At the LDA level, a (100)-oriented surface of CaLa2Ni2 [Cmmm] (d_slab = 8.3 Å) shows a calculated Eg of 0.00 eV.
According to HSE, a neutral O_{i} center in PdSn2 [Fm-3m] (24-atom supercell) has a near-Fermi-level density of states (DOS, window half-width ≈ 0.4 eV) of 0.313 states/eV per atom.
At the r²SCAN level, a thin (001)-oriented layer of Ti5WRu6 (slab thickness ca. 13 Å, Miller indices {110} referred to the underlying cubic lattice) shows a near-Fermi-level density of states (DOS, window half-width ≈ 0.2 eV) of 0.581 states/eV per atom.
At the r²SCAN level, a (001)-oriented surface of Y5Bi4S [I4/m] (d_slab = 9.2 Å) shows a mean nearest-neighbour (NN) spacing of 2.979 angstrom, a height difference between the highest and lowest nuclei in the film of 6.627 angstrom and a shortest nearest-neighbor distance of 2.783 angstrom.
According to r²SCAN+D3(BJ)-ATM, the (110) surface of La4AgIn [P4/mmm] (8.3 Å film) has a near-Fermi-level density of states (DOS, window half-width ≈ 0.2 eV) of 1.337 states/eV per atom.
According to r²SCAN, a B_{C} center in V3Al2C [P4132] (12.5% B substitution) has a length of lattice vector a of 6.651 angstrom, a mean dopant-site bond length (CN = 6) of 2.140 angstrom and a relative change in volume per atom of 0.547 %.
According to rVV10, a neutral Ge vacancy (site 4 of 6) in SnGe6Se3Te4 [Cm] (42-atom cell) has an average outward displacement of the defect's nearest neighbors of 0.231 angstrom and a maximum host-atom displacement of 0.279 angstrom.
According to TASK, a neutral Vac_{Ga} center (site 3 of 3) in Ga6PAs5 [P31m] (36-atom supercell) (remark: doubtful) has a cell spin magnetic moment of 0.242 Bohr magnetons and a maximum spin magnetic moment on a single atom of 0.049 Bohr magnetons.